Compound  Space group  System  experiment  Theory  Remark  Electrical resistivity at 300 K [μΩ·cm]
orthorhombic NbWAl  No. 42  -  -  r²SCAN  -  31.2
Y4AgIn  P4/mmm  -  -  r²SCAN  -  110.5
monoclinic TaW2CN2  No. 8  -  -  r²SCAN  -  22.8
hexagonal Zr6CoSe2  No. 189  -  -  GGA-PBEsol  -  39.5
trigonal Ti3TaZn2  No. 164  at the lattice parameters of Ti3TaSn2  -  GGA-PBEsol  doubtful  167.7
Ag  Fm-3m  -  resistivity 1.6 μΩ cm (bulk)  r²SCAN  -  1.8
tetragonal TiPd4  No. 87  -  -  GGA-PBEsol  -  66.7
monoclinic Ag4Al  No. 12  at the lattice parameters of Ag4In  -  r²SCAN  -  7.9
IrPtCuGa  F-43m  -  -  GGA-PBEsol  -  5.1
tetragonal Pt5Al  No. 123  -  -  r²SCAN  -  17.0
NbCu  Pmmn  -  -  r²SCAN  -  30.6
tetragonal PtLi2Cu4  No. 139  -  -  GGA-PBEsol  -  7.1
tetragonal HfTaIr4Zn2  No. 123  -  -  r²SCAN  -  8.5
tetragonal Ti2MoSb  No. 123  -  -  GGA-PBEsol  -  35.2
cubic MgYCu4  No. 216  -  -  r²SCAN  -  13.7
NbTiGeSi3  C2  on the lattice of HfTiGeSi3  -  r²SCAN  -  15.1
tetragonal TaCuGe2  No. 129  -  -  GGA-PBEsol  doubtful  62.0
hexagonal MoP  -  [0001], [11-20] shear strain component = +4.5%  -  GGA-PBEsol  -  10.6
rhombohedral LaPt2Si  No. 166  -  -  r²SCAN  -  17.4
hexagonal Nb2SiC  No. 194  -  -  GGA-PBEsol  -  16.8
rhombohedral ScNbC2  No. 166  at the lattice parameters of TiNbC2  -  r²SCAN  -  14.7
cubic V3PtN  No. 221  -  -  r²SCAN  -  40.0
tetragonal TiCuGe  No. 129  -  -  r²SCAN  -  14.7
tetragonal BaCa4Mg  No. 123  -  -  GGA-PBEsol  -  45.6